Calculated properties

When CaCoRuGe₂ [I4̄m2] is calculated with GAM, the formation energy from the elements is -0.15 eV per atom.

When RbNaTl₂Si₂ [P4mm] is calculated with HSE06, the calculated band-gap energy is 0.00 eV.

We ran PBEsol on Ba₂AlAu [Amm2] and found that its ρ(300 K) is 118.6 uOhm cm.

We ran PET-OMAD-S (machine-learned potential) on Hf₃C₂N [I4/mmm] and found that its Hill shear modulus is 169.5 GPa, its VRH-averaged elastic modulus E is 412.1 GPa, its elastic stiffness constant C11 is 458.5 GPa, its elastic stiffness constant C12 is 175.6 GPa, its elastic stiffness constant C13 is 90.76 GPa and its elastic stiffness constant C33 is 542.6 GPa.

When MoCu₂ [I4/mmm] is calculated with PBEsol, the formation energy from the elements is 0.17 eV per atom.

When Ta₅Co [P2/m] is calculated with r²SCAN, the density of states N(E) averaged over approximately E_F ± 0.4 eV is 0.729 states/eV per atom, the degree of spin polarisation around E_F is -2.03 %, the maximum zone-centre vibrational frequency of the computational cell is 203.2 1/cm and the maximum local spin moment is 1.432 μB.

We ran r²SCAN on MgTlBiCl6 [P312] (+1.2% biaxial strain in the (11-20) plane) and found that its out-of-plane strain normal to (112̄0) is -1.244 %.

We ran r²SCAN on MgZnO₂ [R3m] (at p = 4 GPa) and found that its lattice parameter a is 3.199 angstrom, its cell length c is 15.56 angstrom, its volumetric mass density is 4.397 g cm⁻³, its mean nearest-neighbor separation is 1.949 angstrom and its average Zn-site bond length (4 nearest neighbors) is 1.962 angstrom.